Simulation summary

Formula  Space group  Case  Method  Surface energy per unit area [J m-2]
(10-10) Ti₅Si₃N surface  P6₃/mcm, hexagonal  -  r2SCAN meta-GGA  2.27
BaSc2HfInCO  P4/nmm  (001) surface  r2SCAN meta-GGA  0.23
(130) RbCuHfS₃ surface  Cmcm, orthorhombic  -  r2SCAN meta-GGA  0.44
(110) Ta₃VNi₂ surface  Fmm2, orthorhombic  -  r2SCAN meta-GGA  2.76
(110) Sr₃SbI₃ surface  I4₁32, cubic  -  r2SCAN meta-GGA  0.28
(310) ordered NaMg₂In₀.₈Ga₀.₂Te₄ surface  Pmn2₁, orthorhombic  -  r²SCAN+rVV10  0.37
(10-13) wurtzite aluminum phosphide surface  -  -  r2SCAN meta-GGA  1.18
(0001) MgPdTeO₆ surface  P321, trigonal  -  r2SCAN meta-GGA  1.17